HSE06 on r2SCAN geometries gives a Ga atom (bonded to 4 O; 3.42 Å from the defect) (the higher in coupling of 2 such) at interstitial H (charge +1; as a hydroxyl; nearest metals Ga at 2.3 Å, Zn at 2.6 Å, Zn at 2.7 Å, Ga at 2.9 Å and In at 3.1 Å) in amorphous InGaZnO4 of low density (5.53 g/cm³) (remark: such values missed their lab check; a learned potential made the glass) a gallium-71 quadrupolar coupling C_Q of 23.0 MHz.
r2SCAN predicts that a Ga atom (bonded to 4 O; 2.88 Å from the defect) at an O vacancy holding one H (charge +1; as H on metal; the missing O was bonded to 1 Ga and 3 Zn; nearest metals Zn at 1.7 Å, Zn at 1.9 Å, Zn at 2.2 Å, Ga at 2.9 Å and Zn at 2.9 Å) in amorphous phase of In-Ga-Zn-O with 1:3:6 cation stoichiometry (remark: such values missed their lab check; a learned potential made the glass) has a gallium-71 quadrupolar coupling C_Q of 37.7 MHz and an asymmetry parameter of the nuclear quadrupole interaction of 0.51.
optB88-vdW//rev-vdW-DF2 gives SiN(CH3)2 adsorbed on Si-terminated C49-TiSi2(021) (axes a < c < b) (remark: the same calculation in rev-vdW-DF2 missed its lab check) a ΔE_form (ref. CH₄(g), NH₃(g), SiH₄(g), H₂(g)) of 0.64 eV.
r2SCAN ΔSCF on HSE06 geometries gives a Si atom (bonded to 3 N at 1.71 to 1.74 Å and 1 Si at 2.41 Å; 2.0 Å from the defect's centre; 0.7 Å into the amorphous Si3N4 from the interface at the N face (000-1) of Al0.25Ga0.75N) at an N vacancy (charge -1; 1.4 Å into the amorphous Si3N4 from the interface at the N face (000-1) of Al0.25Ga0.75N) in a stack of slab of Al₀.₂₅Ga₀.₇₅N with Si₃N₄-covered polar faces (remark: atoms' shifts narrowly missed their lab check; one small model of the interface; the frozen core made Si's shifts 12% too large in test molecules) a Si 2p CLS vs. the same atom with the defect absent of -1.47 eV.
r2SCAN + Boltzmann transport with a constant relaxation time gives orthorhombic RhYB₄ (Pbam) (r2SCAN-relaxed structure, c < a < b) (remark: this method missed its lab check on Hall coefficients for a constant mean free path; the mean Hall coefficient's sign depends on the scattering that is assumed) a 295 K ordinary Hall coeff. (low field, B along a, − for electrons, + for holes) of 2.50 ×10⁻¹⁰ m³/C, an ordinary Hall coefficient for B ∥ b and ωcτ ≪ 1 at 295 K (RH < 0 for electrons) of 5.61 ×10⁻¹⁰ m³/C, a low-field ordinary Hall coefficient RH at 295 K for B ∥ c of -4.00 ×10⁻¹⁰ m³/C and a direction-averaged ordinary low-field Hall coefficient RH at 295 K (negative for electrons) of 1.37 ×10⁻¹⁰ m³/C.
HSE06-D3(BJ)//r2SCAN+rVV10 predicts that the reaction Al(Me2amd)3* → Al vacancy + Al(Me2amd)3(g) (Me2amd = N,N'-dimethylacetamidinate) at a top Al atom (originally bonded to 3 O and 3 F) on fluorinated alpha-Al₂O₃(0001), 15.3 F/nm² (A = 1.37 nm² per surface cell) (remark: not checked against measurements; a state may be metastable) has a desorption energy of the etching product of 1.04 eV.
r2SCAN gives a Ga atom (bonded to 5 O; 3.44 Å from the defect) at an O vacancy (charge 0; the missing O was bonded to 4 Ga; nearest metals Ga at 1.3 Å, Ga at 1.6 Å, Ga at 2.3 Å, Ga at 2.3 Å and Ga at 3.4 Å) in In-Ga-O in the amorphous phase (In:Ga at. ratio 1:5) (remark: not checked against measurements; a learned potential made the glass; with the core hole its sign may differ) a ΔEB(Ga 1s, initial state) with respect to the pristine-film Ga average of 0.12 eV and an initial-state Ga 1s core-level binding energy shift relative to the same atom in the defect-free structure of 0.07 eV.
harmonic transition-state theory on RPBE//rev-vdW-DF2 gives the reaction Al(CH3)2(Cp)* → Al(CH3)2* + (Cp)* on Al/Rh-terminated RhAl(110) (remark: only an estimate, as no saddle converged) a log10(k1/s⁻¹), forward step, T = 200 °C of 12.6, a log10(k1/s⁻¹), forward step, T = 300 °C of 12.8, a log10(k1/s⁻¹), forward step, T = 400 °C of 13.0, a log10 of the reverse rate constant in s⁻¹ at 300 °C, per site at unit coverages of 9.4 and a reactive sticking coefficient at 300 °C (log10) of -3.4.